DFT results

Within r2SCAN + T-matrix and Boltzmann transport, gold at the zinc position in rhombohedral zinc indium gallium oxide ZnInGaO4 [R3m] (ordered model, q = +1, n_def = 1×10²⁰ cm⁻³, without phonon-carrier scattering) (remark: this method missed its lab check on dopants that give free carriers; the defect's scattering is probably a little low; the real, disordered material conducts heat much less well) is found to have a mean phonon-defect scattering rate from the force-constant change alone (1.5 THz) of 1.9 ns⁻¹.